Calculations on Al on Hf's site in HfZrO4 in Pc (net spin 1 μB at charge 0 and 0 μB at charge -1) with HISS (remark: the same atoms are lower as another defect; the host also self-traps holes; such values missed their lab check) yield a vertical luminescence energy for valence-band hole capture, initial defect charge -1 of 0.05 eV and a vertical absorption energy for exciting a valence band electron to the defect at charge 0 of 3.25 eV.
With HISS, we obtain for Ga on As's site in zinc-blende GaAs in F-43m (net spin 3 μB at charge +1 and 2 μB at charge 0) (remark: the spin is unsure; such values missed their lab check) a vertical emission energy for radiative electron capture at charge state +1 of 1.16 eV and a vertical absorption energy for exciting a valence band electron to the defect at charge +1 of 0.56 eV.
Calculations on a nitrogen monovacancy complexed with beryllium incorporated on the gallium sublattice (V_N–Be_Ga) in wurtzite gallium mononitride (net spin 1 μB at charge +1 and 0 μB at charge 0) with hybrid DFT (HSE06) (remark: one charge is never the lowest (negative U); such energies were too low in their lab check) yield a vertical emission energy for radiative electron capture at charge state +1 of 1.32 eV, a vertical optical ionization energy, electron to the conduction band, initial charge state 0 of 3.19 eV and a vertical absorption energy for exciting a valence band electron to the defect at charge +1 of 1.90 eV.
With HISS, we obtain for Y on Si's site in 4H-SiC in P63mc (on the quasi-cubic site of Si, net spin 1 μB at charge 0 and 0 μB at charge -1) (remark: such values missed their lab check) a vertical emission energy for radiative electron capture at charge state 0 of 2.09 eV, a vertical optical ionization energy, electron to the conduction band, initial charge state -1 of 3.15 eV, a vertical luminescence energy for valence-band hole capture, initial defect charge -1 of 0.53 eV and a vertical absorption energy for exciting a valence band electron to the defect at charge 0 of 1.59 eV.
With hybrid DFT (HSE06), we obtain for an indium monovacancy complexed with zinc incorporated on the indium sublattice (V_In–Zn_In) in bixbyite diindium trioxide in Ia-3, cubic (on the In site with 6 O neighbours at a mean 2.18 Å and the In site with 6 O neighbours at a mean 2.19 Å, net spin 3 μB at charge +1 and 2 μB at charge 0) (remark: the same atoms are lower as another defect; the spin is unsure; such energies were too low in their lab check) a vertical emission energy for radiative electron capture at charge state +1 of 0.76 eV and a vertical optical ionization energy, electron to the conduction band, initial charge state 0 of 2.60 eV.
Calculations on a gallium monovacancy complexed with hafnium incorporated on the gallium sublattice (V_Ga–Hf_Ga) in monoclinic gallium sesquioxide (on the Ga site with 4 O neighbours at a mean 1.84 Å and the Ga site with 4 O neighbours at a mean 1.84 Å, net spin 1 μB at charge -1 and 0 μB at charge -2, in a metastable form at charge -2) with DFT (r2SCAN) (remark: it has rearranged away from the named sites; one charge is never the lowest (negative U); such energies were too low in their lab check) yield a vertical emission energy for radiative electron capture at charge state -1 of 0.49 eV and a vertical optical ionization energy, electron to the conduction band, initial charge state -2 of 2.39 eV.
With HISS, we obtain for Mg on Si's site next to Ti on Si's site in β-Si3N4 in P63/m (net spin 1 μB at charge -1 and 0 μB at charge -2) (remark: such values missed their lab check) a vertical emission energy for radiative electron capture at charge state -1 of 3.77 eV, a vertical optical ionization energy, electron to the conduction band, initial charge state -2 of 5.77 eV, a vertical luminescence energy for valence-band hole capture, initial defect charge -2 of 0.85 eV and a vertical absorption energy for exciting a valence band electron to the defect at charge -1 of 2.86 eV.
Calculations on vanadium incorporated on the lanthanum sublattice in A-lanthanum sesquioxide (net spin 1 μB at charge +1 and 2 μB at charge 0) with hybrid DFT (HSE06) (remark: the host also self-traps holes; such energies were too low in their lab check) yield a vertical luminescence energy for valence-band hole capture, initial defect charge 0 of 1.61 eV and a vertical absorption energy for exciting a valence band electron to the defect at charge +1 of 4.44 eV.
With DD-r2SCAN, we obtain for antimony incorporated on the yttrium sublattice (Sb_Y) in bixbyite yttrium sesquioxide (on the Y site with 6 O neighbours at a mean 2.28 Å, net spin 0 μB at charge +2 and 1 μB at charge +1) (remark: one charge is never the lowest (negative U); such values missed their lab check) a vertical emission energy for radiative electron capture at charge state +2 of 0.95 eV and a vertical optical ionization energy, electron to the conduction band, initial charge state +1 of 4.29 eV.
Calculations on a vacancy of In next to interstitial H in InGaZnO4 in P2/m (with its cations ordered, on the In site with 6 O neighbours at a mean 2.19 Å, net spin 1 μB at charge +1 and 0 μB at charge 0) with DD-r2SCAN (remark: one charge is never the lowest (negative U); such values missed their lab check) yield a vertical emission energy for radiative electron capture at charge state +1 of 0.43 eV, a vertical optical ionization energy, electron to the conduction band, initial charge state 0 of 3.57 eV, a vertical luminescence energy for valence-band hole capture, initial defect charge 0 of 0.51 eV and a vertical absorption energy for exciting a valence band electron to the defect at charge +1 of 3.65 eV.
Calculations on Mn on In's site in zinc-blende InP in F-43m (net spin 4 μB at charge 0 and 5 μB at charge -1) with hybrid DFT (HSE06) (remark: depends on the cell's size; such energies were too low in their lab check) yield a vertical emission energy for radiative electron capture at charge state 0 of 1.13 eV, a vertical optical ionization energy, electron to the conduction band, initial charge state -1 of 1.25 eV, a vertical luminescence energy for valence-band hole capture, initial defect charge -1 of 0.10 eV and a vertical absorption energy for exciting a valence band electron to the defect at charge 0 of 0.22 eV.
With HISS, we obtain for rhenium incorporated on the aluminum sublattice (Re_Al) in alpha-aluminum(III) oxide in R-3c, rhombohedral (net spin 0 μB at charge +4 and 1 μB at charge +3) (remark: an unsure charge correction; such values missed their lab check) a vertical emission energy for radiative electron capture at charge state +4 of 7.45 eV and a vertical absorption energy for exciting a valence band electron to the defect at charge +4 of 2.00 eV.
Calculations on Hg on Mg's site in MgO in Fm-3m (net spin 1 μB at charge +1 and 0 μB at charge 0) with HISS (remark: such values missed their lab check) yield a vertical emission energy for radiative electron capture at charge state +1 of 5.09 eV, a vertical optical ionization energy, electron to the conduction band, initial charge state 0 of 7.49 eV, a vertical luminescence energy for valence-band hole capture, initial defect charge 0 of 0.32 eV and a vertical absorption energy for exciting a valence band electron to the defect at charge +1 of 2.72 eV.
Calculations on gold incorporated on the zirconium sublattice (Au_Zr) in monoclinic zirconium(IV) oxide in P2_1/c, monoclinic (net spin 1 μB at charge -4 and 0 μB at charge -5) with DD-r2SCAN (remark: it has rearranged away from the named sites; one charge is never the lowest (negative U); an unsure charge correction; the host also self-traps holes; such values missed their lab check) yield a vertical luminescence energy for valence-band hole capture, initial defect charge -5 of 3.24 eV and a vertical absorption energy for exciting a valence band electron to the defect at charge -4 of 5.88 eV.
With DD-r2SCAN, we obtain for a silicon monovacancy complexed with tin incorporated on the silicon sublattice (V_Si–Sn_Si) in α-quartz silicon(IV) oxide (net spin 0 μB at charge 0 and 1 μB at charge -1) (remark: a lower electronic state was found; the same atoms are lower as another defect; such values missed their lab check) a vertical emission energy for radiative electron capture at charge state 0 of 2.54 eV and a vertical absorption energy for exciting a valence band electron to the defect at charge 0 of 8.04 eV.
With DD-r2SCAN, we obtain for Ge on Si's site next to N on Si's site in diamond cubic Si in Fd-3m (net spin 0 μB at charge +1 and 1 μB at charge 0) (remark: such values missed their lab check) a vertical emission energy for radiative electron capture at charge state +1 of 0.49 eV and a vertical absorption energy for exciting a valence band electron to the defect at charge +1 of 0.66 eV.
With HISS, we obtain for interstitial nickel (Ni_i) in baddeleyite-type hafnium(IV) oxide (net spin 1 μB at charge -1 and 0 μB at charge -2) (remark: one charge is never the lowest (negative U); a lower electronic state was found; the host also self-traps holes; such values missed their lab check) a vertical luminescence energy for valence-band hole capture, initial defect charge -2 of 4.01 eV.
Calculations on an aluminum monovacancy complexed with calcium incorporated on the aluminum sublattice (V_Al–Ca_Al) in w-aluminium nitride (net spin 1 μB at charge -1 and 2 μB at charge -2, in a metastable form at charge -2) with HISS (remark: the pair isn't bound at some charges; such values missed their lab check) yield a vertical emission energy for radiative electron capture at charge state -1 of 0.57 eV, a vertical optical ionization energy, electron to the conduction band, initial charge state -2 of 3.24 eV, a vertical luminescence energy for valence-band hole capture, initial defect charge -2 of 3.38 eV and a vertical absorption energy for exciting a valence band electron to the defect at charge -1 of 6.05 eV.
Calculations on mercury incorporated on the titanium sublattice (Hg_Ti) in tetragonal strontium titanium trioxide (net spin 0 μB at charge 0 and 1 μB at charge -1, in a metastable form at charge 0) with HISS (remark: one charge is never the lowest (negative U); depends on the cell's size; may include a distortion of the host itself; such values missed their lab check) yield a vertical emission energy for radiative electron capture at charge state 0 of 1.25 eV, a vertical optical ionization energy, electron to the conduction band, initial charge state -1 of 3.89 eV, a vertical luminescence energy for valence-band hole capture, initial defect charge -1 of 0.17 eV and a vertical absorption energy for exciting a valence band electron to the defect at charge 0 of 2.81 eV.
Calculations on a titanium monovacancy (V_Ti) in rutile titanium(IV) oxide (net spin 1 μB at charge -3 and 0 μB at charge -4) with hybrid DFT (HSE06) (remark: one charge is never the lowest (negative U); an unsure charge correction; depends on the cell's size; such energies were too low in their lab check) yield a vertical emission energy for radiative electron capture at charge state -3 of 1.51 eV.
With DD-r2SCAN, we obtain for Mn on B's site in cubic BAs in F-43m (net spin 3 μB at charge +1 and 4 μB at charge 0) (remark: may be a broken-symmetry spin state; such values missed their lab check) a vertical emission energy for radiative electron capture at charge state +1 of 1.71 eV, a vertical optical ionization energy, electron to the conduction band, initial charge state 0 of 1.86 eV and a vertical absorption energy for exciting a valence band electron to the defect at charge +1 of 0.17 eV.
With hybrid DFT (HSE06), we obtain for substitutional platinum (Pt_C) in cubic diamond (carbon) (net spin 0 μB at charge 0 and 1 μB at charge -1, in a metastable form at charge -1) (remark: the spin is unsure; such energies were too low in their lab check) a vertical emission energy for radiative electron capture at charge state 0 of 1.20 eV, a vertical optical ionization energy, electron to the conduction band, initial charge state -1 of 1.50 eV, a vertical luminescence energy for valence-band hole capture, initial defect charge -1 of 3.79 eV and a vertical absorption energy for exciting a valence band electron to the defect at charge 0 of 4.09 eV.
With hybrid DFT (HSE06), we obtain for vanadium incorporated on the silicon sublattice in Si2N2O (disilicon dinitride oxide) in Cmc2_1, orthorhombic (net spin 1 μB at charge 0 and 2 μB at charge -1) (remark: such energies were too low in their lab check) a vertical emission energy for radiative electron capture at charge state 0 of 2.37 eV, a vertical optical ionization energy, electron to the conduction band, initial charge state -1 of 4.25 eV, a vertical luminescence energy for valence-band hole capture, initial defect charge -1 of 2.34 eV and a vertical absorption energy for exciting a valence band electron to the defect at charge 0 of 4.23 eV.
Calculations on lead incorporated on the zinc sublattice (Pb_Zn) in zinc blende ZnSe (net spin 1 μB at charge +1 and 0 μB at charge 0) with hybrid DFT (HSE06) (remark: such energies were too low in their lab check) yield a vertical emission energy for radiative electron capture at charge state +1 of 1.18 eV, a vertical optical ionization energy, electron to the conduction band, initial charge state 0 of 1.81 eV, a vertical luminescence energy for valence-band hole capture, initial defect charge 0 of 0.62 eV and a vertical absorption energy for exciting a valence band electron to the defect at charge +1 of 1.24 eV.